α-GaGeTe, Br_Te by r2SCAN+rVV10 with HSE06 band edges (remark: further charges may be stable) => transition level above valence band (+1/-1) 0.71 eV, transition level below conduction band (+1/-1) 0.18 eV
rhombohedral SrCa₈Sb₆ (R-3, rhombohedral), (11-23) face, terminated by 3 Ca over 3 Sb, from the bulk band edges by r2SCAN+rVV10 => ionization energy 3.2 eV
YPt2Sn (P63/mmc), (10-10) surface, ending in YPt2 over YPt2 and, on the other side, ending in 2 Sn over YPt2 by r²SCAN => mean surface energy 1.43 J/m², mean tensile surface stress averaged over directions 1.4 N/m
monoclinic SrCa₅S₆ (C2/m, monoclinic), Hᵢ by DD-RSH-CAM => transition level above valence band (+1/-1) 2.73 eV, transition level below conduction band (+1/-1) 1.50 eV
Mg3ZnSe4 (P-43m), F on Se's site, in the growth that favours it most by r2SCAN+rVV10 with HSE06 band edges (remark: further charges may be stable) => formation energy with Fermi level at valence band top (charge +1) -0.37 eV, formation energy with Fermi level at valence band top (charge 0) 2.37 eV, formation energy with Fermi level at valence band top (charge -1) 4.97 eV
tetragonal ZnGa₂Se₄ (P-42m, tetragonal), N_Se by r2SCAN with HSE06 band edges (remark: further charges may be stable) => zero phonon line (electron capture at charge 0) 1.32 eV, relaxation energy (electron capture at charge 0) 0.41 eV, mean phonon energy (electron capture at charge 0) 31 meV, lower bound on the Huang Rhys factor (electron capture at charge 0) 13.5, classical barrier to nonradiative capture (electron capture at charge 0) 0.49 eV, emission peak if radiative (electron capture at charge 0) 0.90 eV
tetragonal CaZnSbF (P4/nmm, tetragonal), (101) face, terminated by Ca over ZnF, from the bulk band edges by HSE => ionization energy 3.2 eV
CdGeₓSi₁₋ₓAs₂ (x = 0.125) (I-42d, tetragonal), random alloy by r2SCAN+rVV10 => mixing energy 0.4 meV/atom, interaction parameter 0.015 eV per shared site, density 5.16 g/cm³, volume above Vegard's law 0.0 %
trigonal SrAs₂O₆ (P-31m, trigonal), Si_As by r2SCAN with HSE06 band edges => unpaired electrons (charge +1) 2, unpaired electrons (charge 0) 1, unpaired electrons (charge -1) 0.00
orthorhombic ordered W₀.₅Mo₀.₅O₃ (Amm2, orthorhombic), Va_O, site 4e at 0.5 0.24 0.34 by r2SCAN with HSE06 band edges (remark: further charges may be stable) => unpaired electrons (charge +2) 0.00, unpaired electrons (charge +1) 1
monoclinic K₃CaHP₂O₈ (C2/m, monoclinic), (100) face, terminated by O over K, from the bulk band edges by HSE => ionization energy 8.0 eV
monoclinic Y₂FeCrO₆ (P2₁/c, monoclinic), (10-1) face, terminated by O over 2 O and Y, from the bulk band edges by r2SCAN+U => electron affinity 2.9 eV
TiO₂, interstitial Na (Naᵢ) diffusion, anatase, charge state +1 by CCSD(T) embedded in RPA+ (remark: this method missed its lab check) => migration barrier (in all three dimensions) 0.54 eV
monoclinic Y₄Ni₃Pt (Pm, monoclinic), (100) face, terminated by YNi over YNi and Ni and, on the other side, terminated by YPt over YNi by r²SCAN => mean surface energy 1.23 J/m², mean tensile surface stress averaged over directions 1.4 N/m
monoclinic SiTeS (P2₁/c, monoclinic), (100) face, terminated by Te over S, from the bulk band edges by r2SCAN+rVV10 => ionization energy 5.8 eV
orthorhombic Ba₂MgBi₂ (Cmc2₁, orthorhombic), Biᵢ by HSE (remark: further charges may be stable) => transition level above valence band (+2/0) 0.24 eV, transition level below conduction band (+2/0) 0.72 eV, transition level above valence band (0/-1) 0.50 eV, transition level below conduction band (0/-1) 0.46 eV